Benchmark for BaAu2SnS4 (C2221)

Density. Measurements give 6.34 g/cm³ (orthorhombic, calculated from lattice parameters). Calculations give 6.45 g/cm³ with HSEsol, 6.4 g/cm³ with r2SCAN+rVV10, 6.19 g/cm³ with r²SCAN and 6.02 g/cm³ with GGA-PBE.